First-principles data

Si0.5Ge0.5(100)-(2×1), with one H on each dimer atom, etch step (*Ge)2(*SiH)GeH + NF2(g) → (*Ge)2(*SiH)Ge• + NHF2(g) (NF2• taking H), 1.22 nm² cell by RPBE//r2SCAN+rVV10 (remark: r2SCAN+rVV10 missed its lab check on barriers; one random arrangement of the alloy; semilocal DFT tends to lower or remove radicals' barriers) => activation energy from the adsorbed state 0.17 eV, relative TS energy (separated reactants = 0) 0.31 eV, ΔE‡_rev (adsorbed products → TS) 0.41 eV, overall activation barrier including desorption (largest uphill energy difference from any state to a later one) 0.31 eV
Si(110), with one H on each top Si atom, etch step (*Si)(*SiH)SiCl2 + Cl2(g) → (*SiH)SiCl3 + *SiCl (Cl2 breaking the Si-Si back bond; once the site has reacted with 1 HCl), 1.25 nm² cell by HSE06-D3(BJ)//r2SCAN+rVV10 (remark: r2SCAN+rVV10 missed its lab check on barriers; a lower path may exist) => activation energy from the adsorbed state 1.29 eV, relative TS energy (separated reactants = 0) 1.04 eV, reverse activation energy 5.15 eV, ΔE‡_overall (maximum of E<sub>j</sub> − E<sub>i</sub> with state j after state i) 1.29 eV
methylated amorphous SiO2 (a model of SiOCH), with 2.8 Si-CH3 and 1.4 OH per nm², reaction CH3O3S* + H* → MeSO3H at a full inhibitor layer of methanesulfonic acid (bound by MeSO3H + OH* → CH3SO3* + H2O; 0.7 per nm²), 1.45 nm² cell by HSE06-D3(BJ)//r2SCAN+rVV10 (remark: r2SCAN+rVV10 missed its lab check on layers' densities and losses; a lower path may exist; one patch of a glass that a learned potential made; the products lie above the transition state; the saddle may be that of another motion; the slab may have a lower form) => E<sub>a</sub> 1.06 eV
β-Si<sub>3</sub>N<sub>4</sub>(0001) with 6.0 × 10¹⁴ cm⁻² OH and 6.0 × 10¹⁴ cm⁻² NH, reaction O-H* + MoO2(acac)2 → O-MoO(OH)(acac)2* (MoO2(acac)2 = bis(acetylacetonato)dioxomolybdenum), A = 1.50 nm² per cell by r2SCAN+rVV10 (remark: this method missed its lab check on barriers; a higher saddle may lie on the way; an unconfirmed saddle; the slab has a lower form) => activation barrier from the adsorbed state 1.23 eV, E<sub>TS</sub> − E(separated reactants) -0.16 eV
a-HfO<sub>2</sub> with 6.7 F/nm², ligand transfer F* + Al(C2H5)3 → C2H5* + AlF(C2H5)2, which hands C2H5 to a top Hf atom (originally bonded to 5 F and 1 O), surface area of 1.19 nm² per cell by ωB97M-V//r2SCAN+rVV10 (remark: r2SCAN+rVV10 missed its lab check on barriers; a higher saddle may lie on the way; a lower path may exist; one patch of a glass that a learned potential made; the barrier may be largely the molecule's release from another site; the surface is metastable, as it has a lower form) => activation energy from the adsorbed state 0.82 eV, transition-state energy vs. reactants at infinite separation -0.74 eV, barrier for the reverse step, starting from the adsorbed products 1.10 eV, maximum energy climb along the path through desorption, from any state to a later one 1.96 eV